Calculations on the Zr-Be compound Zr$_2$Be$_{17}$ (R-3m, rhombohedral) (r2SCAN structure) with DFT-r2SCAN yield a Fermi velocity averaged over the Fermi surface of 6.58 ×10⁵ m/s.

With a mean-field microkinetic model on optB88-vdW//rev-vdW-DF2 (worse than guessing on published processes), we obtain for thermal ALD of Ir on Ir(111) from Ir(MeCp)(chd), then O2, then CH3OH (doses: 10 Pa for 2 s then 100 Pa for 10 s then 100 Pa for 10 s, with 5 s purges, chd: 1,3-cyclohexadiene) (remark: this model missed its lab check; the model has no sink for the precursor's carbon, so any that stays limits growth; no growth of Ir; that may be false, as this functional puts deposition too far uphill; not yet steady) a net Ir loading per cycle at T = 200 °C of 0.038 atoms/nm².

With scalar-relativistic MP2, we obtain for an isolated pair of neutral Fe and Rh atoms (lowest electronic state found, relative to the separate atoms) (remark: not checked against measurements; far from CCSD(T), as second order isn't enough) an interaction energy at a separation of 1.2 Å of 33.17 eV, an interaction energy at a separation of 1.3 Å of 16.90 eV, an interaction energy at a separation of 1.4 Å of 7.300 eV and an interaction energy at a separation of 1.6 Å of 0.840 eV.

Calculations on a C atom (in C8H21HfO4; bonded to 2 H, O and C; C-O 1.42 Å, C-C 1.51 Å; one of 3 alike) of reacted Hf(OEt)4 (turned into C8H21HfO4 (with H from the slab, on O)) on (101) surface of α-cristobalite SiO$_2$ with a single-silanol density of 4.9 nm⁻² (coverage 0.61 per nm²) with PBEsol ΔSCF on r2SCAN+rVV10 geometries (remark: not checked against measurements; other products may be lower) yield a core-level C 1s binding-energy shift (relative to C bonded to 2 H, O and C in gaseous Hf(OEt)4) of -0.50 eV.

Calculations on the F$_{\mathrm{C}}$ defect in 4H-silicon carbide (4H polytype, charge +2, spin 1/2, on the quasi-cubic site of C, about Cs symmetry, nucleus: Si with 4 C at 1.87 to 1.91 Å, 2.88 Å from the atom with the most spin, mean of 2 alike) with r2SCAN on HSE06 geometries (remark: this charge is never the stable one) yield a local spin population from Voronoi analysis of 0.016 electrons.

Calculations on a Ga atom (bonded to 5 O; 3.84 Å from the defect) at interstitial H (charge -1; as a hydroxyl; nearest metals Zn at 2.4 Å, Zn at 2.4 Å, Ga at 2.5 Å, In at 2.9 Å and Ga at 2.9 Å) in amorphous InGaZnO4 of low density (5.53 g/cm³) with HSE06 on r2SCAN geometries (remark: such values missed their lab check; a learned potential made the glass; metals trap two of the electrons, and in HSE06 such forms are almost never as stable as charge +1; includes a lasting rearrangement of the glass) yield a ⁷¹Ga NMR quadrupolar coupling parameter C_Q of 13.3 MHz.

Calculations on HO$_2$⁻ oxidation of the germanium–hydrogen bond of Ge(GeH$_3$)F$_2$-H, a cluster representing germanium, in aqueous medium (3 further explicit waters, etchant at 1 mol/L, multistep oxidation) with ωB97M-V/SMD//B3LYP-D4 (remark: this method missed its lab check; probably too high, as this functional overestimates saddles with a long O-O bond) yield an electronic energy of the second transition state relative to the separated reactants (H-O forms, Ge-H breaks, O-O breaks and H transfer) of 34.1 kJ/mol.

Calculations on a Ga atom (bonded to 4 O; 3.45 Å from the defect) at interstitial H (charge -1; as a hydroxyl; nearest metals Zn at 2.4 Å, Zn at 2.5 Å, Ga at 2.5 Å, Zn at 2.8 Å and In at 3.1 Å) in amorphous In-Ga-Zn oxide (In:Ga:Zn = 1:3:2) with HSE06 on r2SCAN geometries (remark: such values missed their lab check; a learned potential made the glass; metals trap two of the electrons, and in HSE06 such forms are almost never as stable as charge +1; includes a lasting rearrangement of the glass) yield a ⁷¹Ga NMR quadrupolar coupling parameter C_Q of -21.9 MHz.

With DFT (LDA), we obtain for P42/nmc tetragonal HfO$_2$, Co on 6.25% of cation sites, compensating O vacancies on 3.12% of O sites (stress-free, one quasi-random Hf30Co2O62 cell) (remark: the same calculation in r2SCAN+rVV10 missed its lab check; the tetragonal cell is distorted, and is tetragonal only on average) an energy referenced to the polar Pca21 structure of 8.3 meV per formula unit.

With optB88-vdW//r2SCAN+rVV10, we obtain for the reaction RuO4 → RuO4* (in which the surface's Si-N bond parts) at a full inhibitor layer of acetic acid (bound by AcOH + NH2* → C2H3O2* + NH3; 4.3 per nm²), less one molecule per cell, on a-Si$_3$N$_4$ with 4.3 NH$_2$/nm² and 4.3 NH/nm² (1.16 nm² cell) (remark: not checked against measurements; from a constrained structure, not a true saddle; its edge-sharing tetrahedra may be unusually reactive; one patch of a glass that a learned potential made; other bonds change too; the slab has a lower form; the true top may be higher) a saddle-point energy relative to the isolated reactants of 1.09 eV, a reaction barrier from the adsorbed state of 1.84 eV and a ΔE‡ shift of the TS level by the inhibitor (inhibited − uninhibited, best site on each) of 0.90 eV.

Calculations on the reaction Hf(NMe2)4 → C8H23HfN4* + H* (by C-H scission; Hf(NMe2)4 = tetrakis(dimethylamido)hafnium) at a full inhibitor layer of 1,3-dimethylimidazol-2-ylidene (bound by IMe → C5H7N2* + ½ H2; 3.4 per nm²) on bare Cu(111) (1.48 nm² cell) with optB88-vdW//r2SCAN+rVV10 (remark: not checked against measurements; a product has no bond to the surface, and might desorb; the inhibitors move aside, over an unknown barrier) yield a reaction energy from the separated reactants to the adsorbed products of 0.36 eV.

With ωB97X-D3(BJ), we obtain for the gas-phase reaction Si(CH3)3(OCH3) + cyclo[NHSiH2NHSiH2] → Si(CH3)3(NHSiH2NHSiH2OCH3) (second reactant: a molecular model of a silazane ring of two Si; surface modeled: silicon nitride) a bond length r(Si–O) (reactant 1, reacting bond) of 1.66 Å, a Si-O Mayer BO (reacting bond, reactant 1) of 1.12 and a q(Si) (Hirshfeld, reactant 1) of 0.43 e.

With optB88-vdW//r2SCAN+rVV10, we obtain for the reaction Mo(PhEt)2 → Mo(PhEt)* + PhEt* (Mo(PhEt)2 = bis(ethylbenzene)molybdenum) on bare TiN(100) surface (1.16 nm² cell) (remark: r2SCAN+rVV10 missed its lab check on barriers; from a constrained structure, not a true saddle) a reaction barrier from the adsorbed state of 1.15 eV.

With ωB97M-V/SMD//B3LYP-D4, we obtain for the aqueous cleavage of the Ga-O bond of Ga(OH)2(H2O)-OZn(OH)(H2O)2 (a cluster model of an oxide of In, Ga, Zn or Sn, such as IGZO or ITO) by H2O2 (keeping its O-O bond) (3 further explicit waters, etchant at 1 mol/L, a path on which the metal first binds the new group) (remark: this method missed its lab check; includes the metal's uptake of water; the metal may hold too few waters; forms with a further bridge, which can be much lower, were left out) a reactant complex (RC) electronic energy relative to infinitely separated reactants of -75.1 kJ mol⁻¹, a ΔE$_{elec}$ of TS1 (Ga–O formation, H transfer) vs. separated reactants of -31.5 kJ mol⁻¹, an electronic energy of the intermediate (bond intact, new non-water ligand on the metal) relative to separated reactants of -64.6 kJ mol⁻¹, a TS2 electronic energy (Ga-O bond breaks, vs. free reactants) of -14.1 kJ mol⁻¹ and an electronic energy of the product complex relative to the isolated reactants of -49.9 kJ mol⁻¹.

With rev-vdW-DF2, we obtain for bond scission in adsorbed SiBr$_2$Cl$_2$ yielding SiBr$_2$Cl* + Cl* on the Si/Ti-terminated (131) plane of the C54 polymorph of TiSi$_2$ (Miller indices for a < b < c) (remark: it probably has a faster way to split) a Cl-Si bond length in the transition state (breaking bond) of 2.22 Å, a rigid-slab imaginary frequency at the first-order saddle point, given as a positive number of 94 1/cm, a net Bader charge of the adsorbate at the transition state of -0.41 e and a ZPE correction to the forward barrier of -0.03 eV.

Calculations on interstitial H at the metastable form of the coincidence interface of C54 TiSi2(001) with N-terminated TiN(111) (one solute atom per 1.38 nm², matched at 7:19 surface cells, rotated by 4.2°, TiN strained by -3.1% and -3.6%, with a the shortest axis and c the longest) with DFT-r2SCAN (remark: not checked against measurements; an idealized interface, with no sites tried inside the TiN; the clean interface may be only metastable; the fracture surfaces are metastable; the host has moments that may be an artifact; the conductor would break within itself first) yield an E$_{seg}$^FS, interstitial solute from bulk TiSi$_2$ to the TiN fracture surface (negative = bound) of -2.08 eV.

With scalar-relativistic ωB97M-V, we obtain for an isolated pair of neutral Ga and Ge atoms (lowest electronic state found, relative to the separate atoms) (remark: not checked against measurements) an interaction energy at a separation of 1.2 Å of 40.21 eV, an interaction energy at a separation of 1.3 Å of 25.58 eV, an interaction energy at a separation of 1.4 Å of 16.18 eV, an interaction energy at a separation of 1.5 Å of 10.01 eV, an interaction energy at a separation of 1.6 Å of 5.916 eV and an interaction energy at a separation of 1.8 Å of 1.429 eV.

Calculations on the gas-phase dissociative ionization e⁻ + BMe3(NMe3) → BMe2(NMe3) + CH3⁺ + 2 e⁻ with PBE0-D3(BJ)//ωB97X-D3(BJ) (remark: not checked against measurements) yield a thermodynamic threshold (T = 0 K) of 13.86 eV.

With r2SCAN-D4//ωB97X-D3(BJ), we obtain for the pre-reactive complex for Al(CH$_3$)$_3$ + Si(NH$_2$)(OSiH$_3$)$_3$ → Al(NHSi(OSiH$_3$)$_3$)(CH$_3$)$_2$ + CH$_4$ (gas phase) (singlet; second reactant: a molecular model of an amino group on oxide; surface modeled: silicon oxynitride) (remark: not checked against measurements) a relative enthalpy ΔH at 298 K (isolated reactants taken as zero) of -90.3 kJ mol⁻¹.

With rev-vdW-DF2//r2SCAN+rVV10, we obtain for the reaction Si-H* + Mo(cht)(CO)3 → Si-Mo(CO)3(cht·H)* (Mo(cht)(CO)3 = tricarbonyl(cycloheptatriene)molybdenum) on H-terminated Si(100)-(2×1), one H per surface dimer atom (1.18 nm² cell) (remark: not checked against measurements) a reaction energy from the separated reactants to the adsorbed products of -0.21 eV.

With r2SCAN+rVV10//rev-vdW-DF2, we obtain for the reaction CHCC* → CH* + C2* on Ru(10-15) (remark: not checked against measurements) a reaction energy with each species adsorbed separately of -0.72 eV.

Calculations on Sn on B's site at the coherent twin boundary on (111) in BAs (F-43m) (a rotation twin, charge +1) with HSE06 on r2SCAN geometries (VASP) (remark: not checked against measurements; uncertain by about 0.005 eV from the potential step across the fault) yield a dopant segregation energy at the site closest to the fault plane, taken from the side of the polar fault with the lower dopant energy, negative values meaning segregation is favored of -0.124 eV.

With DFT-r2SCAN, we obtain for wurtzite-type AlN with yttrium substituted on 33.3% of the cation sites ((0001) film at 0% biaxial strain, one quasi-random Al32Y16N48 cell, single domain) (remark: not checked against measurements) an elastic tensor component C$_{11}$ of 255 GPa, an elastic tensor component C$_{12}$ of 130 GPa, an elastic tensor component C$_{13}$ of 120 GPa, an elastic tensor component C$_{33}$ of 227 GPa and an elastic tensor component C$_{44}$ of 77 GPa.

Calculations on a surface O atom (bonded to H and 2 Al; donating an H bond to Cl; 2.4 Å below the adsorbate-free surface's top heavy atom) beside reacted SiMeCl3 (split into CH3Cl2Si (on O) and Cl (with no bond to the surface)) on a-Al$_2$O$_3$ (7.2 OH/nm²) (coverage 0.90 per nm²) with r2SCAN+rVV10 (remark: one small patch, and a learned potential made the glass; the surface is metastable, as it has a lower form; other products may be lower) yield a d(O–H) of 1.00 Å, a minimum O–Al bond length of 1.77 Å, a max. O-Al bond distance of 1.80 Å and a r(H···Cl) as hydrogen-bond donor of 2.03 Å.